Calculated properties

r²SCAN+SOC run on Mo4Ti3HfC8 [#10], neutral C vacancy (site 1 of 3), supercell size: 32 atoms finished: N(E) within ~0.4 eV of EF = 0.329 states/eV per atom
DFT-PBEsol run on Ga2CuTe4 [#121], neutral antisite Ga on the Te sublattice, supercell size: 35 atoms finished: N(E) within ~0.4 eV of EF = 0.361 states/eV per atom
DFT-PBEsol run on Zr3N2S [#194], Br incorporated on the S sublattice, 1 out of 6 finished: N(E) within ~0.4 eV of EF = 0.294 states/eV per atom
DFT-r2SCAN run on Au3AgTi2 [#74] finished: N(E) within ~0.4 eV of EF = 0.460 states/eV per atom
DFT-r2SCAN run on Si11C [#115], neutral Si vacancy (site 5 of 6), supercell size: 48 atoms finished: N(E) within ~0.4 eV of EF = 0.117 states/eV per atom
DFT-PBEsol run on Mg3La4Co2 [P2/m], neutral La vacancy (15-fold site), 36-atom cell finished: N(E) within ~0.4 eV of EF = 0.910 states/eV per atom
DFT-HSE06 run on Cu5PdY6 [#65], Pt incorporated on the Cu sublattice (site 2 of 3), 1 out of 15 finished: N(E) within ~0.4 eV of EF = 0.538 states/eV per atom
DFT-r2SCAN run on Sr4Ba5 [#139], neutral Ba vacancy (next to 8 Ba), supercell size: 27 atoms finished: N(E) within ~0.4 eV of EF = 1.525 states/eV per atom
DFT-HSE06 run on MnAsS4, sheet finished: N(E) within ~0.4 eV of EF = 0.164 states/eV per atom, spin polarization near EF = 0.33 %, maximum spin magnetic moment on a single atom = 3.166 μB
BEEF-vdW run on Zn12Nb2TiTa [#139] finished: N(E) within ~0.4 eV of EF = 0.456 states/eV per atom
DFT-PBEsol run on Sc2Rh5B2Ge [P4/mbm], Ti substituting for Sc, 1 in 8 finished: N(E) within ~0.4 eV of EF = 0.311 states/eV per atom
TASK run on 1T-TiSe2 [P-3m1] finished: N(E) within ~0.4 eV of EF = 0.220 states/eV per atom
HSEsol run on α-elemental chromium, neutral O interstitial, supercell size: 32 atoms finished: N(E) within ~0.4 eV of EF = 0.453 states/eV per atom
OFR2 run on Ca2Ni3AlSi4 [P-4m2] finished: N(E) within ~0.4 eV of EF = 0.427 states/eV per atom
r²SCAN+D3(BJ) run on anti-CdI2-type dititanium monoxide finished: N(E) within ~0.4 eV of EF = 0.347 states/eV per atom
DFT-r2SCAN run on Al2Rh4FeMg [#123], neutral Fe vacancy, supercell size: 32 atoms finished: N(E) within ~0.4 eV of EF = 0.356 states/eV per atom, spin polarization near EF = -0.91 %, net magnetic moment of the simulation cell (spin only) = 13.19 μB, maximum spin magnetic moment on a single atom = 3.423 μB